DFT results

compound; space group; case; functional; remark; principal ¹⁷O hyperfine value (smallest in size) [MHz]; principal ¹⁷O hyperfine value (middle in size) [MHz]; principal ¹⁷O hyperfine value (largest in size) [MHz]; core-polarization part of the isotropic ¹⁷O hyperfine coupling [MHz]
monoclinic HfO₂; P2₁/c; Co replacing Hf (Co_Hf), charge +2, spin 3/2, about C1 symmetry, nucleus: O with 1 Co at 1.97 Å and 2 Hf at 2.30 to 2.44 Å, 1.97 Å from the atom with the most spin; HSE06; "a lower, rearranged state exists; the ground state is unsure"; 19.3; 24.1; -108; 38.6